DFT results

At the DFT (r2SCAN) level, Cr3Rb3TeS5 [No. 8] shows a magnetic moment per atom of 0.75 μB per atom.

At the DFT-PBEsol level, AlMn2Mo [No. 225] ((001) in-plane biaxial strain of -3%) shows a magnetic moment per atom of 0.24 μB per atom.

At the HSE06+D3(BJ) level, AgO2F6 [No. 2] (at p = 1 GPa) (remark: doubtful: the cell isn't fully relaxed) shows a magnetic moment per atom of 0.11 μB per atom.

According to hybrid DFT (HSE06), MnCa2O3 [No. 71] (at the lattice parameters of Ca2CuO3) has a magnetic moment per atom of 0.60 μB per atom.